First-principles data

| crystal | symmetry | system | theory | remark | energy of substitution [eV] |
|---|---|---|---|---|---|
| MgZnO2 | R-3m | P substituting for O (next to 3 Mg and 3 Zn), 1 in 16 | SevenNet-l3i5+D3(BJ) (machine-learned potential) | - | 5.65 |
| PbSn4SeTe4 | Fmm2 | Sb replacing Te (site 2 of 4), 1 in 12 | r²SCAN+rVV10 | doubtful: it includes the strain energy of another functional's geometry | 1.09 |
| Y2TaNbO8 | C2 | N replacing O (site 1 of 4), 1 in 16 | SevenNet-0 (machine-learned potential) | - | 4.94 |
| SrAl4 | I4/mmm | Y replacing Sr, 1 in 5 | PET-OMat-S (machine-learned potential) | - | 0.07 |
| Sc2InGaO6 | R3 | Sn substituting for Ga, 1 in 4 | PBE | doubtful: it includes the strain energy of another functional's geometry | 2.01 |
| HfWO4 | Cmmm | V substituting for W, 1 in 4 | PET-MAD-S 1.6 (machine-learned potential) | - | -2.62 |
| ReMoS2Te2 | P3m1 | Bi substituting for Te (next to 3 Re), 1 in 8 | LDA | doubtful: it includes the strain energy of another functional's geometry | -0.06 |
| Sr3P4 | Cc | S replacing P (8-fold site), 1 in 16 | r2SCAN | - | -0.19 |
| W2Mo2S7Te | P3m1 | As replacing S (site 5 of 7), 1 in 21 | rVV10 | - | 2.01 |
| Ti3NbAl2C2 | P3m1 | B replacing C (next to 6 Ti), 1 in 8 | PET-OMAD-S (machine-learned potential) | - | 1.60 |
| Hf2ZrTiN4 | P-1 | S replacing N (next to 3 Hf, 1 Ti and 2 Zr), 1 in 16 | PBEsol | - | 2.64 |
| Ge3Si3N8 | P-6 | Sb replacing Ge, 1 in 6 | PBEsol | doubtful: it includes the strain energy of another functional's geometry | 4.10 |
| TiV3Al2C2 | P3m1 | Ga replacing Al (next to 6 Al and 6 V), 1 in 8 | r2SCAN | - | 0.02 |
| w-BN | P6_3mc | Si replacing N, under -0.75% of biaxial strain in the (0001) plane, 1 in 18 | PBE | doubtful: it includes the strain energy of another functional's geometry | 11.67 |
| NbMo3C2N2 | P3m1 | B replacing C (next to 6 Mo), 1 in 8 | LDA | doubtful: it includes the strain energy of another functional's geometry | 0.31 |
| In2GaSbAs2 | P3m1 | Hg replacing Ga (next to 3 As and 1 Sb), 1 in 6 | MACE-MPA-0 (machine-learned potential) | - | 0.42 |